r2SCAN with a full core hole gives an O atom (of a hydroxyl; neighbours In at 2.11 Å (which has 5 O), In at 2.25 Å (5 O), In at 2.31 Å (6 O); H at 0.989 Å; 0.99 Å from the defect) at interstitial H (charge +1; as a hydroxyl; nearest metals In at 2.5 Å, In at 2.6 Å, Ga at 2.6 Å, In at 2.6 Å and In at 2.7 Å) in amorphous In-Ga oxide (In:Ga = 2:1) (1 eV broadening, energy scale calibrated to ZnO's measured peak) (remark: not checked against measurements; a learned potential made the glass) a σ_peak (O K-edge absorption, 1st of 3 peaks) of 1.10 Mb, an absolute height of the 2nd of 3 peaks in the oxygen K-edge absorption spectrum of 1.48 Mb and a σ_peak (O K-edge XAS, peak 3 of 3) of 0.82 Mb. r2SCAN+rVV10 predicts that La-doped polar orthorhombic HfO2 (Pca2₁) with La on 6.25% of cation sites and charge-compensating vacancies on 1.56% of O sites (biaxially strained (-2%) (001) film, single Hf30La2O63 SQS, coherent polarization reversal by exchange of the polar and nonpolar spacer layers) has a transition-state volume per cation of 32.85 Å^3 and a calculated E_gap (at the transition state) of 4.2 eV. r2SCAN+rVV10 gives the reaction Si-O + NH3 → Si-NH2 + H-O of one molecule with one Si-O bond in Y2Si2O7 with an amorphous structure (one representative site, d(Si–O) = 1.67 Å, ∠Si–O–Si = 123°, attacked Si bound to 4 O, leaving O to 2 Si) (remark: a learned potential made the glass; other bonds change too; rough, as the saddle's unstable mode wasn't resolved) a change in zero-point energy from the isolated gas molecule and empty glass to the transition state of 0.12 eV. rev-vdW-DF2 predicts that Nb_W in WSi2(112) (tetragonal, Si-terminated, site depth 1.2 Å) has a height of Nb relative to the top atomic plane of the clean surface of -1.09 angstrom, a Nb displacement from the ideal lattice site of 0.12 angstrom, a shortest Nb–Si distance of 2.57 angstrom, a shortest Nb–W distance of 3.25 angstrom, a q_Bader(Nb) of 0.76 e and a largest atomic displacement in the host lattice of 0.19 angstrom. r2SCAN ΔSCF on r2SCAN+rVV10 geometries predicts that an O atom (in C4H13HfN2O; bonded to H and Hf, and to Zr of the surface) of the adsorbed product of the step O-Hf(NMe2)3* + H2O → O-Hf(NMe2)2(OH)* + HNMe2 (earlier: Hf(NMe2)4 binds at O-H and loses NMe2 as HNMe2) on hydroxylated m-ZrO2(-111) at a bridging OH coverage of 4.5 nm⁻² (θ = 0.75 nm⁻²) (remark: its lab check passed, but had no case like this; the product may have lower forms) has an O 1s binding energy (referenced to the vacuum level of the adsorbate-free surface, calibrated to one measured line) of 536.85 eV, an oxygen 1s core-electron binding energy shift (ΔCEBE) from the same level in the substrate of 2.18 eV, an initial-state contribution to the O 1s core-level shift relative to the substrate peak of 1.01 eV and a final-state contribution to the O 1s core-level shift relative to the substrate peak of 1.17 eV. r²SCAN gives Al migration by the vacancy mechanism in NiSi2 in Fm-3m (on Si's site, paired with a vacancy of Si) a Q_B(Al, TS) from Bader charge analysis of 2.14 e, a m_Al at the TS of 0 μ_B, a relaxation volume ΔV_rel at the transition state of -5.8 Å^3, a nearest aluminum-nickel distance at the transition state of 2.38 angstrom and a nearest aluminum-silicon distance at the transition state of 2.65 angstrom. r2SCAN+rVV10 predicts that amorphous HfO2 with 5.0 HBr nm⁻² adsorbed on the clean surface (1.20 nm^2 surface supercell) (remark: a rebuilt layer, which a real surface needn't reach; one patch of a glass that a learned potential made) has an avg. Bader partial charge, added H on 1 O of 0.61 e. HSE06 on r2SCAN geometries predicts that an In atom (bonded to 5 O; to 6 O without the defect; 2.35 Å from the defect) at an O vacancy (charge +2; the missing O was bonded to 2 In and 2 Zn; nearest metals Zn at 1.8 Å, Zn at 2.0 Å, In at 2.4 Å, In at 2.4 Å and Ga at 3.1 Å) in In-Ga-Zn oxide (amorphous, 5:1:3 metal atomic ratio) (remark: such values missed their lab check, which had only other elements; a learned potential made the glass; includes a lasting rearrangement of the glass) has a ¹¹⁵In quadrupolar coupling constant C_Q of 238 MHz. ωB97M-V/C-PCM//B3LYP-D4 predicts that the aqueous cleavage of the Si-O bond of Si(OSiH3)(OH)2-OSiH3 (a cluster model of SiO2) by H3PO4 (no further explicit waters, etchant at 1 mol/L, associative path) (remark: this method missed its lab check) has an activation free energy at 25 °C (largest rise from the reactants or any earlier minimum) of 76.5 kJ mol⁻¹ and a log₁₀(k_TST/s⁻¹) per bond (25 °C, [etchant] = 1 M) of -0.6. PBEsol on HSE06 geometries predicts that Rh on Si's site in β-Si3N4 in P63/m (charge -1, spin 1, about C1 symmetry, nucleus: Si with 4 N at 1.66 to 1.75 Å, 3.07 Å from the atom with the most spin) (remark: the isotropic part lacks core polarization) has an isotropic part of the ²⁹Si hyperfine tensor of -10.5 MHz and a ²⁹Si dipolar hyperfine coupling T (A∥ = a_iso + 2T) of -0.74 MHz. CCSD(T) with measured sublimation enthalpies and rev-vdW-DF2's formation energy of the solid predicts that PtF6(g) + 5/4 Si2H6(g) → PtSi(s) + 3/2 SiF4(g) + 15/4 H2(g) has an enthalpy change of the reaction at 298 K of -21.56 eV. r2SCAN+rVV10 predicts that an isolated Ni adatom on Pt(111) under 1.5% biaxial compressive strain (remark: this method missed its lab check on metal adatoms; the program warned about an electronic state) has an adsorption energy relative to the free atom (negative = bound) of -4.137 eV. r2SCAN+rVV10 gives the reaction F(g) → F(surface) on initially clean, unterminated 4H-SiC(11-20) after adsorbing 11.2 nm⁻² of F (1.07 nm^2 surface supercell) (remark: this method missed its lab check on metals; a rebuilt layer, which a real surface needn't reach) an avg. reaction energy, zero to current coverage of -5.47 eV. DD-r2SCAN predicts that C on N's site next to a vacancy of Al in wurtzite AlN in P63mc (net spin 0 μB at charge -2 and 1 μB at charge -3, in a metastable form at charge -2) (remark: a lower electronic state was found; the pair isn't bound at some charges; such values missed their lab check) has a free-to-bound emission linewidth at 0 K (electron capture in charge state -2) of 0.51 eV and an emission FWHM at 0 K for hole capture in charge state -3 of 0.49 eV. RPBE + Boltzmann transport predicts that orthorhombic MoCo2B4 in Immm (remark: the same calculation in r2SCAN missed its lab check) has an EMFP at 295 K, ∥ a (ρλ product / phonon-limited resistivity) of 12.1 nm, a b-axis electron mean free path at 295 K, ρλ/ρ_ph of 11.8 nm, a λ_c at 295 K, electron mean free path from (ρλ)_c/ρ_ph,c of 13.8 nm, a current-weighted electron MFP along a at 295 K of 13.9 nm, a current-weighted electron MFP along b at 295 K of 13.2 nm and a current-weighted electron MFP along c at 295 K of 14.9 nm. DD-r2SCAN gives Au on Si's site next to B on Si's site in diamond cubic Si in Fd-3m (net spin 2 μB at charge 0 and 3 μB at charge -1) (remark: the spin is unsure; the pair isn't bound at some charges) a ΔQ (0/-1) of 1.29 amu^½ Å and a largest atomic displacement between the 0 and -1 charge states of 0.08 angstrom. r²SCAN gives layered hexagonal (held flat) GaN with Be on 8.33% of the cation sites and Zr on 8.33% of the cation sites (stress-free, one quasi-random Ga40Be4Zr4N48 cell) (remark: not checked against measurements) a total energy difference with respect to the wurtzite phase of 367.3 meV per formula unit. HSE06 predicts that a carbon–vacancy defect pair (C_{B}–V_{B}) in h-BN in P6_3/mmc (at the measured lattice, charge -1, spin 1/2, about Cs symmetry, nucleus: B with 3 N at 1.39 to 1.50 Å, 1.39 Å from the atom with the most spin) (remark: in a test radical the isotropic part was over 25% off the all-electron value) has a smallest-magnitude ¹¹B A-tensor principal component of 1.13 MHz, an intermediate-magnitude principal value of A(¹¹B) of -1.73 MHz, a largest-magnitude principal value of the ¹¹B hyperfine tensor of 15.8 MHz and a core-polarization contribution to the ¹¹B isotropic hyperfine coupling constant of 0.21 MHz. HSE06 on r2SCAN+rVV10 geometries gives magnesium and germanium co-doped AlN, hexagonal BN-like polymorph with planarity enforced, 16.7% and 16.7% of cation sites respectively (fully relaxed Al32Mg8Ge8N48 supercell, one special quasi-random structure) (remark: not checked against measurements) a total energy difference with respect to the wurtzite phase of 252.3 meV per formula unit. HSE06 ΔSCF predicts that a Ge atom (bonded to 2 Si at 2.41 to 2.57 Å and 2 Ge at 2.44 Å; 4.2 Å from the defect's centre; 0.6 Å into the Ge from the interface) at interstitial H (charge -1; 1.9 Å into the Si from the interface) in a stack of pseudomorphic Ge on Si(001) (remark: atoms' shifts narrowly missed their lab check; one small model of the interface) has a ΔE_B(Ge 2p) relative to the same atom in the defect-free system of -0.67 eV. r²SCAN gives cubic InAs in F-43m ((111)[11-2] shear superimposed on a constant hydrostatic tensile stress of 2 GPa, other stress components relaxed, stress and strain relative to the hydrostatic state) an enthalpy change on shearing to 42% strain at constant pressure of 231.5 meV/atom, an enthalpy change on shearing to 45.5% strain at constant pressure of 259.2 meV/atom and an enthalpy change on shearing to 49% strain at constant pressure of 286.0 meV/atom. DD-r2SCAN predicts that a copper dopant on a germanium site (Cu_{Ge}) in rutile GeO2 in P4_2/mnm (total magnetic moment 4 μB for q = +1 and 3 μB for q = 0) (remark: from an extrapolated curve; such values missed their lab check) has a relaxation energy in charge state +1, from the equilibrium geometry of charge state 0 of 1.19 eV and a S_HR in charge state +1, from the geometry of charge state 0 of 27. LAK on r2SCAN geometries predicts that a Ga atom (bonded to 4 O; 3.67 Å from the defect) at an O vacancy holding one H (charge -1; as H on metal; the missing O was bonded to 1 In, 1 Ga and 1 Zn; nearest metals Ga at 1.6 Å, Zn at 1.7 Å, In at 2.5 Å, Zn at 3.2 Å and Ga at 3.2 Å) in amorphous In-Ga-Zn oxide (In:Ga:Zn = 1:2:1) (remark: such values missed their lab check; a learned potential made the glass; metals trap two of the electrons, and in HSE06 such forms are almost never as stable as charge +1) has a ⁷¹Ga QCC (C_Q) of -21.8 MHz. LAK on r2SCAN geometries predicts that Zn2SnO4 (P4122) with 6.25% of the Sn atoms replaced by Si (7.7×10²⁰ cm⁻³) (neutral dopants on a regular lattice, r2SCAN cell of the dopant-free crystal, SOC off) (remark: not checked against measurements) has a folding-corrected conduction band slope dE/dk relative to the undoped band's, at the energy one electron per dopant would fill up to of 0.99, a spectral weight retained by the unfolded CB at the energy that one electron per dopant would fill it to of 99 %, a relative Si weight in conduction-band states at the one-electron-per-dopant filling level of 0.4 % and a host CB weight on the substitution site before doping (at E_F for one electron per dopant) of 1.4 %.